Formula, Theory, Remark, Result
AlN(000-1) with a SnP3 overlayer, r²SCAN with HSE06 band edges, this method failed its lab check, electron barrier 2.02 eV; hole barrier 3.59 eV
PrH2(110)/CaP(10-10) contact, r²SCAN+rVV10 with HSE06 band edges, this method failed a lab check: a barrier's change between two metals on one substrate; 4f levels left out, electron barrier 0.10 eV; hole barrier 0.92 eV
4H-SiC channel with an Al0.8Zr0.2O1.16N0.29 dielectric, r²SCAN with hybrid band edges, a learned potential made the glass; this method failed a lab check: barrier for electrons, electron barrier 0.517 eV
V8N(100)/Zn2SiO4(11-20) contact, r²SCAN+rVV10 with HSE06 band edges, this method failed a lab check: a barrier's change between two metals on one substrate, electron barrier 1.42 eV; hole barrier 3.44 eV
NbAl3 on Ga2AsSb(001), r²SCAN with HSE06 band edges, this method failed its lab check, electron barrier 0.06 eV; hole barrier 0.36 eV
Tl(0001)–AlN(10−10) interface, r²SCAN+rVV10 with HSE06 band edges, -, electron barrier 2.90 eV
GaN channel with a Dy0.9Al0.1O1.5 dielectric, r²SCAN with hybrid band edges, a learned potential made the glass; this method failed a lab check: barrier for electrons; 4f levels left out, electron barrier 1.341 eV
InGaSb2 channel with a ZrN0.36O1.45 dielectric, r²SCAN with hybrid band edges, a learned potential made the glass; this method failed its lab check, electron barrier 2.057 eV; hole barrier 1.962 eV